According to EAM (force field), Ti1 W2 (100) in #69 (9.5 Å thick film) has a specific surface energy of 2.45 J m-2.